Simulation summary

Task: estimate the r2SCAN result for Hg3Zn2SeTe4 (space group Cm).
Answer: average distance from Zn to its 4 nearest neighbors 2.625 Å

Task: estimate the r2SCAN result for MgCdZnO3 (space group #8).
Answer: average distance from Zn to its 4 nearest neighbors 1.990 Å

Task: estimate the LDA result for ordered Mg0.375Zn0.25Cd0.375S (space group #6).
Answer: average distance from Zn to its 4 nearest neighbors 2.334 Å and average distance from Cd to its 4 nearest neighbors 2.490 Å

Q: What does PBE give for ordered Zn0.5Cd0.5SnO3 (space group #8)?
A: The average distance from Zn to its 4 nearest neighbors is 2.003 Å and the average distance from Cd to its 4 nearest neighbors is 2.241 Å.

Q: What does PBEsol give for ordered Cd0.25Mg0.25Zn0.5Te (space group #6)?
A: The average distance from Zn to its 4 nearest neighbors is 2.663 Å and the average distance from Mg to its 4 nearest neighbors is 2.754 Å.

Q: What does PBE give for ordered Cd0.375Mg0.375Zn0.25S0.625Se0.375 (space group #8)?
A: The average distance from Zn to its 4 nearest neighbors is 2.435 Å and the average distance from Mg to its 4 nearest neighbors is 2.517 Å.

Q: What does PBEsol give for Zn5HgS6 (space group #6)?
A: The average distance from Zn to its 4 nearest neighbors is 2.332 Å.

Q: What does PBE give for ZnSn2O3 (space group #8)?
A: The average distance from Zn to its 4 nearest neighbors is 2.116 Å.

Q: What does PBEsol give for Cd2Zn2SSe3 (space group Pm)?
A: The average distance from Zn to its 4 nearest neighbors is 2.456 Å.

Q: What does r2SCAN give for ordered Mg0.25Zn0.375Cd0.375O (space group #6)?
A: The average distance from Zn to its 4 nearest neighbors is 2.004 Å and the average distance from Cd to its 4 nearest neighbors is 2.186 Å.

Task: estimate the PBEsol result for BeZnGe2As2P2 (space group #5).
Answer: average distance from Zn to its 4 nearest neighbors 2.372 Å and average distance from Be to its 4 nearest neighbors 2.220 Å

Task: estimate the PBEsol result for Mg3CdMnZnO6 (space group #8).
Answer: average distance from Zn to its 4 nearest neighbors 1.991 Å and average distance from Mn to its 4 nearest neighbors 2.037 Å